Calculated properties

With HSE06 ΔSCF on r2SCAN+rVV10 geometries, we obtain for a Ti atom (in C7H11NTi; bonded to N and 5 C, and to 2 O of the surface) of the adsorbed product of the step O-H* + O-Ti(C5H5)(NMe2)2* → (O)2Ti(C5H5)(NMe2)* + HNMe2 (earlier: TiCp(NMe2)3 binds at O-H and loses NMe2 as HNMe2) on hydroxylated anatase TiO2(001), with 4.7 terminal OH per nm² (coverage 0.78 per nm²) (remark: its lab check passed, but had no case like this; the real surface's full reconstruction is left out; the product may have lower forms; less sure for a transition metal in a compound) a Ti 2p3/2 BE shift from the substrate signal of -1.96 eV.
Calculations on a surface Ti atom (bonded to 5 N, and to Si of the adsorbate; 0.1 Å below the adsorbate-free surface's top heavy atom; one of 2 alike) beside the adsorbed product of the step Si2Cl6 → SiCl3* + SiCl3* (SiCl3 = trichlorosilyl) on pristine TiN(100) (surface coverage 0.86 nm⁻²) with r2SCAN ΔSCF on r2SCAN+rVV10 geometries (remark: its lab check passed, but had no case like this; the product may have lower forms) yield a Ti 2p3/2 BE shift from the substrate signal of 0.04 eV, an initial-state part of BE(Ti 2p3/2) − BE(substrate Ti 2p3/2) of 0.01 eV and a final-state contribution to the Ti 2p3/2 core-level shift relative to the substrate peak of 0.03 eV.